First-principles data

Formula & Symmetry & Case & Functional & Remark & Result \\
\hline
TiRu₃O₈ & C2/m & -2% axial strain in the [001] direction & r²SCAN & - & density of states within about 0.4 eV of the Fermi level 0.631 states/eV per atom; energy relative to the unstrained cell 1.585 meV/atom; uniaxial stress, positive in tension -2.216 GPa \\
In₆Sb₅N & P31m & -3.6% (0001) biaxial strain & SCAN & - & density of states within about 0.4 eV of the Fermi level 0.119 states/eV per atom \\
W₃Ti₄MoSi₈ & Pm & - & GGA-PBEsol & - & density of states within about 0.4 eV of the Fermi level 0.625 states/eV per atom \\
Zr₄GeP₇ & Pm & - & GGA-PBEsol & - & density of states within about 0.4 eV of the Fermi level 0.188 states/eV per atom \\
Ni₈In₃Bi & P6̄m2 & - & GGA-PBEsol & - & density of states within about 0.4 eV of the Fermi level 0.759 states/eV per atom \\
MgRh₆P₄ & P6̄m2 & +2% (0001) biaxial strain & GGA-PBEsol & - & density of states within about 0.4 eV of the Fermi level 0.448 states/eV per atom; energy relative to the unstrained cell 9.403 meV/atom; mean in-plane stress, positive in tension 5.289 GPa \\
La₃FeAl₂O₉ & P4/mmm & +2.4% (001) biaxial strain & GGA-PBEsol & - & density of states within about 0.4 eV of the Fermi level 0.217 states/eV per atom; spin polarisation near the Fermi level -67.30 %; energy relative to the unstrained cell 14.49 meV/atom; mean in-plane stress, positive in tension 8.679 GPa \\
Au₃Bi₂PS₆ & P3̄m1 & keeping the Ag₃Bi₂PS₆ lattice & GGA-PBEsol & doubtful & density of states within about 0.4 eV of the Fermi level 0.267 states/eV per atom \\
W₃VS₇Se & P3m1 & ε_biax = +2% in the (0001) plane, all other strains zero & GGA-PBE & - & density of states within about 0.4 eV of the Fermi level 0.160 states/eV per atom; spin polarisation near the Fermi level -31.42 %; largest spin moment on one atom 1.002 μB \\
ZrCo₆Ge₆ & P6/mmm & - & SCAN & - & density of states within about 0.4 eV of the Fermi level 0.543 states/eV per atom \\
Nb3WO8 & C2/m & -2.25% biaxial strain in the (001) plane & r²SCAN & - & density of states within about 0.4 eV of the Fermi level 0.400 states/eV per atom; energy relative to the unstrained cell 11.16 meV/atom; mean in-plane stress, positive in tension -6.974 GPa \\
TiTaC₂ & P2/m & - & LDA & - & density of states within about 0.4 eV of the Fermi level 0.282 states/eV per atom \\